DFT results

At the r2SCAN+rVV10 level, Bi3Se4 (space group R-3m) shows a layer strain upon isolation from the bulk of -0.5 %, an interlayer spacing in the crystal of 12.57 angstrom and a closest atomic contact between neighboring layers of 3.65 angstrom. According to r2SCAN+rVV10, the (010) surface of Ga2AlAsTe3 (space group Cm) (ending in Ga2AlAsTe3 over Ga2AlAsTe3) has an outward relaxation of surface As atoms relative to the slab center of 0.10 angstrom, an outward relaxation of surface Ga atoms relative to the slab center of -0.46 angstrom and an outward relaxation of surface Al atoms relative to the slab center of -0.54 angstrom. At the r2SCAN+rVV10 level, a self-trapped hole in Bi(HSeO3)(SeO3) (space group Cc) shows an energy gain of the trapped state over the delocalized state of 0.88 eV, an energy level above the valence band maximum of 2.39 eV, a lattice deformation energy of 1.51 eV and a hopping barrier of 0.56 eV. At the r2SCAN+rVV10 with HSE06 band edges level, S_In in SrIn2S4 (strontium indium sulfide) (space group Fddd) (32h position, fractional coordinates 0.09, 0, 0.95) shows a (2+/3+) triple donor level above the valence band of 0.43 eV, a (2+/3+) triple donor level below the conduction band of 2.79 eV, a (+/2+) double donor level above the valence band of 0.74 eV, a (+/2+) double donor level below the conduction band of 2.47 eV, a (-/0) acceptor level above the valence band of 1.49 eV and a (-/0) acceptor level below the conduction band of 1.73 eV. At the HSE level, Lu vacancy in M'-LuTaO4 (space group P2/c) (remark: further charges may be stable) shows a (3-/-) transition level above the valence band of 1.55 eV and a (3-/-) transition level below the conduction band of 4.20 eV. According to r²SCAN, the (110) face of Sc3Si (space group P42/n) (top layer Sc, then Sc and Si) has an outward relaxation of surface Sc atoms relative to the slab center of -0.14 angstrom. At the r2SCAN with HSE06 band edges level, Cl_S in laurite (ruthenium disulfide) shows a 300 K emission peak width (FWHM) for capture of a VBM hole by the 0 charge state of 0.25 eV. At the r2SCAN with HSE06 band edges level, Vac_P in AsCdPSi (space group I212121) (remark: further charges may be stable) shows a (2-/-) double acceptor level above the valence band of 1.58 eV and a (2-/-) double acceptor level below the conduction band of 0.26 eV. According to HSE, the C_O-Sn_In complex in cubic indium oxide has a complex binding energy for (C_O–Sn_In)²⁺ formed from C_O²⁺ + Sn_In⁺ + e⁻ (positive means attraction) of -0.22 eV and a complex binding energy for (C_O–Sn_In)⁰ formed from C_O²⁺ + Sn_In⁺ + 3 e⁻ (positive means attraction) of 0.34 eV. At the r2SCAN with HSE06 band edges level, N_O in Bi2CaO4 (space group C2/c) (8f lattice site located at 0.22, 0.18, 0.16) shows a number of unpaired spins in charge state +1 of 0.00, a number of unpaired spins in charge state 0 of 1 and a number of unpaired spins in charge state -1 of 0.00. At the r²SCAN level, the (01-18) face of Pb2O3 (lead sesquioxide) (space group R-3) (top layer half a plane of O, then Pb, half a plane of O and Pb, from the bulk band edges) shows a CBM depth below vacuum of 3.69 eV. At the r2SCAN+U level, Vac_O⁰ in La3MoO7 (space group P212121) (lattice site 4a (0.21 0.96 0.87), μ_O at the O-rich limit) shows a change in net magnetic moment of 2 μ_B. At the r2SCAN+U level, a disordered solid solution of (VxFe1−x)2O3 (x = 0.625) (space group R-3c) shows a ⟨dNN(V–O)⟩ of 2.02 angstrom and a ⟨dNN(Fe–O)⟩ of 2.05 angstrom. At the r²SCAN level, a neutral Ru vacancy in B2 RuAl (space group Pm-3m) (Ru-rich) shows an unrelaxed E_form of 1.79 eV and a change in net magnetic moment of 0.0 μ_B. At the r2SCAN+U level, the (110) face of Cu2Mn3O8 (space group C2/m) (top layer O, then O and Cu, from the bulk band edges) shows a valence band maximum below the vacuum level of 6.79 eV. At the r²SCAN level, dilute-limit Ru incorporation in α-tin (space group Fd-3m) (remark: it replaces Sn) shows a heat of solution with respect to the pure elemental solute of 2.03 eV, an enthalpy of dissolution per solute atom at saturation of 2.59 eV and a relaxation volume ΔV_rel of -22.3 Å³ per solute atom. At the r2SCAN+rVV10 level, the (001) face of K3Os(SO2)(CN)4·H2O (space group P-1) (top layer 2 K, then 2 N) shows an E_surf of 0.34 J m-2. At the r2SCAN+rVV10 level, a random alloy of ZrTe1.481S0.519 (space group P-3m1) shows an enthalpy of mixing of 15.3 meV atom⁻¹, an alloy interaction parameter of 0.120 eV per shared site, a mass density of 5.57 g/cm3 and an excess volume relative to Vegard's law of 3.0 %. At the r²SCAN level, the (103) face of La2OSn2Y2 (space group I4/mmm) (top layer half a plane of Y, then La) shows an E_surf of 1.12 J m-2. At the r2SCAN+rVV10 level, the (100) face of AgAsIn2S2 (space group I-4m2) (top layer AgAsIn2S2, then AgAsIn2S2) shows an outward relaxation of surface Ag atoms relative to the slab center of -0.72 angstrom and an outward relaxation of surface As atoms relative to the slab center of 0.39 angstrom. At the r2SCAN+rVV10 with HSE06 band edges level, Mg_Er in spinel Er2MgSe4 (under the most favorable growth conditions for the defect) (remark: further charges may be stable) shows a formation energy in the 0 charge state with the Fermi level at the valence band maximum of 1.13 eV and a formation energy in the -1 charge state with the Fermi level at the valence band maximum of 1.50 eV. According to r2SCAN+rVV10 with HSE06 band edges, Te vacancy in AgInGeTe4 (space group I-4) has a 300 K emission peak width (FWHM) for capture of a VBM hole by the -1 charge state of 0.23 eV. According to HSE, the (101) face of P2S6Zr (space group P42/m) (top layer 2 S, then S, from the bulk band edges) has a CBM depth below vacuum of 4.30 eV. According to r²SCAN, the (001) face of LaC6N9 (lanthanum dicyanamide) (space group Cmcm) (top layer N, then 2 C) has an E_surf of 0.10 J m-2. At the HSE level, the (210) face of cubic perovskite rubidium nickel fluoride (top layer half a plane of RbF, then NiF2, from the bulk band edges) shows a valence band maximum below the vacuum level of 7.31 eV. At the r2SCAN with HSE06 band edges level, Li_Sr in Sr2GaTaO6 (strontium gallium tantalate) (space group I4/m) shows a (-/0) acceptor level above the valence band of 0.74 eV and a (-/0) acceptor level below the conduction band of 4.93 eV. At the r²SCAN level, the (110) face of DyMn12 (space group I-4m2) (top layer 2 Mn, then 2 Mn and 2 Mn) shows a workfunction of 4.03 eV. According to r²SCAN, the (100) surface of FeB4 (space group Pnnm) (ending in half a plane of B over B) has an E_surf of 2.30 J m-2. According to r2SCAN with HSE06 band edges, Pr_Bi in Bi3In5S12 (space group C2/m) (Wyckoff 4i, x = 0.32, y = 0, z = 0.77, growth conditions giving the defect its lowest formation energy) has a formation energy in the +2 charge state with the Fermi level at the valence band maximum of -1.24 eV, a formation energy in the +1 charge state with the Fermi level at the valence band maximum of -0.16 eV and a formation energy in the 0 charge state with the Fermi level at the valence band maximum of 0.01 eV. According to DD-RSH-CAM, Cu_i in CuNbO3 (space group C2/m) (remark: further charges may be stable) has a (+/2+) double donor level above the valence band of 1.48 eV, a (+/2+) double donor level below the conduction band of 1.64 eV, a (0/+) donor level above the valence band of 2.30 eV and a (0/+) donor level below the conduction band of 0.82 eV. According to r²SCAN, a random alloy of Cr2Ga0.75Al0.25C (space group P63/mmc) has a ⟨dNN(Cr–Ga)⟩ of 2.70 angstrom, a ⟨dNN(Cr–Al)⟩ of 2.70 angstrom, a mean nearest-neighbour Ga–Ga distance of 2.96 angstrom, a ⟨dNN(Ga–Al)⟩ of 2.94 angstrom and a mean nearest-neighbour Al–Al distance of 2.94 angstrom. At the r²SCAN level, the (0001) face of MnNb3Se6 (space group P6322) (top layer half a plane of Mn, then 3 Se) shows a workfunction of 3.99 eV.